{"compound": "cubic Ir", "space_group": "Fm-3m", "system": "decohesion at a (111) layer of indium atoms substituting for iridium, Γ_In = 3.91 nm⁻² (1 per 4 primitive 2D cells), cell charge q = 0, cut between atomic planes spaced by 2.22 Å, post-cleavage state with In on the geometry-optimized surface", "method": "DFT (r2SCAN)", "Bader charge on In [e]": 0.81, "shortest In-Ir interatomic distance [Å]": 2.807, "vertical position of In with respect to the outermost host atom (positive outward) [Å]": 0.70}
{"compound": "amorphous oxide of In and Ga in the atomic ratio 1:5", "system": "O atom (bonded to 1 In and 2 Ga; 2.98 Å from the defect) at an O vacancy holding two H (charge +2; as one H on metal and a hydroxyl; the missing O was bonded to 3 Ga; nearest metals Ga at 1.8 Å, Ga at 2.1 Å, Ga at 2.1 Å, Ga at 3.1 Å and Ga at 3.6 Å)", "method": "HSE06 on r2SCAN geometries", "remark": "such values missed their lab check; a learned potential made the glass", "¹⁷O NMR quadrupolar coupling parameter C_Q [MHz]": 6.80}
{"compound": "4H-SiC(0001), with one OH on each top Si atom", "system": "band of the bend of OH bonded to Si (the higher in wavenumber of 2 such; one mode per cell) at the reacting site after the step O-H* + SiMe3(NMe2) → O-SiMe3* + HNMe2, 1.0 nm² cell", "method": "DFT-PBEsol", "remark": "an idealized termination; the product may have lower forms", "band position (harmonic approximation) [1/cm]": 929}
{"compound": "α-cristobalite SiO2(101) with a single-silanol surface concentration of 4.9 × 10¹⁴ cm⁻²", "system": "reaction O-GaEt(OH)* + H2O → O-Ga(OH)2* + C2H6 (co-reactant's ligand exchange; following O-H* + GaEt3 → O-GaEt2* + C2H6 and then O-GaEt2* + H2O → O-GaEt(OH)* + C2H6; the grafted Ga is bonded to one O and one OH of the surface), 1.63 nm² supercell", "method": "transition-state theory on RPBE//r2SCAN+rVV10", "remark": "r2SCAN+rVV10 missed its lab check on barriers; a higher saddle may lie on the way", "common logarithm of the reaction rate in s⁻¹ per open site under 1 Torr of reactant gas at 200 °C": -11.7, "common logarithm of the reaction rate in s⁻¹ per open site under 1 Torr of reactant gas at 300 °C": -9.2, "common logarithm of the reaction rate in s⁻¹ per open site under 1 Torr of reactant gas at 400 °C": -7.5, "log10 of the first-order rate constant in s⁻¹ for barrier crossing from the adsorbed state at 100 °C": -12.2, "log10 of the first-order rate constant in s⁻¹ for barrier crossing from the adsorbed state at 200 °C": -6.7, "log10 of the first-order rate constant in s⁻¹ for barrier crossing from the adsorbed state at 300 °C": -3.1}
{"compound": "zinc blende AlN with Zn on 8.33% of the cation sites and Sn on 8.33% of the cation sites", "system": "stress-free, one quasi-random Al40Zn4Sn4N48 cell", "method": "HSE06 on r2SCAN+rVV10 geometries", "remark": "not checked against measurements", "E_VBM − E_VBM(wurtzite), aligned at the anions [eV]": 0.34, "lowest unoccupied level relative to that of the wurtzite phase, aligned at the anions [eV]": 0.00}
{"compound": "amorphous sp²-bonded BN", "system": "reaction B-N + H2S → B-SH + H-N of one molecule with one B-N bond, at one 1.51 Å bond picked as typical, with the attacked B bonded to 3 N, and the leaving N to 3 B at angles of 102° and 125° to the bond, at the transition state", "method": "r2SCAN+rVV10", "remark": "the glass is a bond-switching model; the highest of 3 saddles; a higher saddle may lie on the way", "Bader effective charge of the B being attacked [e]": 2.05, "AIM charge on the departing nitrogen atom [e]": -1.91, "atoms-in-molecules (AIM) net charge of the molecule's sulfur [e]": -0.49, "Bader charge of the transferred hydrogen [e]": 0.43}
{"compound": "amorphous InGaZnO4 with 6.9 OH/nm²", "system": "band of the Zn-C stretch of CH2 bonded to C and Zn (mixed with the Ga-O stretch of O bonded to Ga, In and Zn; one mode per cell) at the reacting site before the step O-H* + O-ZnEt* → (O)2Zn* + C2H6 (earlier: ZnEt2 binds at O-H and loses Et as C2H6), cell area 1.2 nm²", "method": "rev-vdW-DF2", "remark": "not checked against measurements; one small patch, and a learned potential made the glass", "infrared band strength per cell for out-of-plane polarisation [km/mol]": 6.4}
{"compound": "additional Br atom in a-TiSi", "system": "in one cell, at the highest saddle of the easiest endless path, with nearby atoms Ti 2.43, Si 2.53, Ti 2.64, Si 2.68, Ti 2.79, Ti 2.80, Ti 2.82 Å away, without zero-point energy", "method": "PBEsol on rescaled r2SCAN geometries", "remark": "not checked against measurements; for H in metallic glasses such barriers are mostly above the measured ones; a learned potential made the glass", "Ea for permeation from Br2(g) per atom [eV]": 3.19}